Crystal, Space group, Method, ΔE_f [eV atom⁻¹]
Cr2PtAu, I4/mmm, DFT-PBE, -0.10